Calculated properties

fluorine-functionalized amorphous HfO₂ at a coverage of 6.7 F/nm², bis(ethylcyclopentadienyl)ruthenium adsorbed, slab cell with a surface area of 1.19 nm²
functional: rev-vdW-DF2//r²SCAN+rVV10
remark: not checked against measurements; crowded by its periodic images; one patch of a glass that a learned potential made; the slab has a lower form
ΔE_ads for the molecularly adsorbed state (negative = stable): -1.12 eV